According to MACE-MPA-0 (machine-learned potential), a neutral vacant Ge site (site 6 of 6) in trigonal Ge₆SSe₃Te₂ (P3m1) (36-atom cell, from the pure elements) has a formation energy of -0.05 eV.